1. pilsenite (Bi₄Te₃), point defect Pt_Bi (6-fold site), substitution level 1/16: SOGGA substitutional energy 0.71 eV
2. L12 Ni₃Fe, point defect Zr_Fe, substitution level 1/8: DFT-r2SCAN substitutional energy -0.32 eV
3. Au₉Ga₂Bi in P6/mmm, no. 191, point defect Cd_Ga, substitution level 1/6: rev-vdW-DF2 (remark: doubtful: it includes the strain energy of another functional's geometry) substitutional energy 0.50 eV
4. In₆GaBi in P4/mmm, no. 123, point defect Sn_In (next to 4 Ga and 8 In), substitution level 1/24: vdW-DF3-opt1 (remark: doubtful: it includes the strain energy of another functional's geometry) substitutional energy 0.22 eV
5. Nb₂Pt₃S₈Se₂ in P3̄m1, no. 164, point defect As_Se, substitution level 1/6: optB88-vdW (remark: doubtful: it includes the strain energy of another functional's geometry) substitutional energy 0.61 eV
6. orthorhombic lanthanum lutetium oxide, point defect Ba_La, substitution level 1/8: WC (remark: doubtful: it includes the strain energy of another functional's geometry) substitutional energy 3.33 eV
7. SrCa₅O₆ in C2/m, no. 12, point defect Na_Ca (site 1 of 3), substitution level 1/15: DFT-r2SCAN substitutional energy 4.81 eV
8. B2 CoGa in Pm-3m, Sn substituting for Ga, 1 in 16: DFT-r2SCAN (remark: doubtful: it includes the strain energy of another functional's geometry) substitutional energy 0.91 eV
9. MgCd4Zn3S8 in Pm, In substituting for Cd (site 3 of 4), 1 in 8: DFT-PBEsol substitutional energy 0.95 eV
10. HfTa₂AlC₂ in P6₃/mmc, no. 194, point defect N_C, substitution level 1/16: r2SCAN+SOC (remark: doubtful: it includes the strain energy of another functional's geometry) substitutional energy -1.16 eV
11. RbBi₂ in Fd3̄m, no. 227, point defect Pb_Bi, substitution level 1/16: DFT-r2SCAN (remark: doubtful: the k-mesh, or the interpolation on it, may be too coarse) substitutional energy 0.37 eV
12. N₂H₃I₃ in P2₁/m, no. 11, point defect Ge_N (4-fold site), substitution level 1/8: rVV10 substitutional energy -2.16 eV
13. Sc12InAl3 in P4/mmm, Ge substituting for Al (site 2 of 2), 1 in 6: GAM (remark: doubtful: it includes the strain energy of another functional's geometry) substitutional energy -0.33 eV
14. α-Ta2C in P-3m1, Co substituting for Ta, 1 in 18: DFT-PBEsol (remark: doubtful) substitutional energy 2.40 eV
15. Sr₃Ga₂As₄ in C2/c, no. 15, point defect La_Sr (6-fold site), substitution level 1/12: r2SCAN+D3(BJ) substitutional energy 0.40 eV
16. LaRuFeSi₂ in I4̄m2, no. 119, point defect Y_La, substitution level 1/5: vdW-DF3-opt2 (remark: doubtful: it includes the strain energy of another functional's geometry) substitutional energy -0.10 eV